compound & symmetry & case & experiment & theory & result \\
\hline
Cr$_{3}$C$_{2}$ & Cmcm & - & Cr3C2 (Pnma): density = 6.7 g/cm³ (298 K) & r2SCAN meta-GGA & a-axis lattice constant 2.808 angstrom; lattice parameter b 9.172 angstrom; c-axis length 6.843 angstrom; crystallographic density D$_{x}$ 6.785 g/cm3; mean NN distance 1.953 angstrom; minimum distance between any two atoms 1.933 angstrom \\
ordered Mg$_{0.75}$Cd$_{0.25}$S & P$\bar{4}$3m & Hg substitutional on Cd (HgCd), on 1 of 8 sublattice sites & - & r2SCAN meta-GGA & a-axis lattice constant 5.715 angstrom; mean distance between the dopant and its 4 nearest neighbours 2.565 angstrom; relative change in volume per atom 0.072 % \\
Ni9GeSb2 & P4/mmm & Pt substituting for Ni (site 4 of 4), 11.1% Pt & - & r2SCAN meta-GGA & a-axis lattice constant 3.686 angstrom; c-axis length 11.08 angstrom; mean distance between the dopant and its 12 nearest neighbours 2.649 angstrom; relative change in volume per atom 4.048 % \\
TlSmSe$_{2}$ & R$\bar{3}$m & - & a = 4.27, c = 23.1 Å (α-NaFeO2 type); TlSmSe2 (monoclinic): density = 6.94 g/cm³ (X-ray) & DFT (PBEsol) & a-axis lattice constant 4.238 angstrom; c-axis length 22.21 angstrom; crystallographic density D$_{x}$ 7.395 g/cm3; mean NN distance 2.992 angstrom; minimum distance between any two atoms 2.908 angstrom \\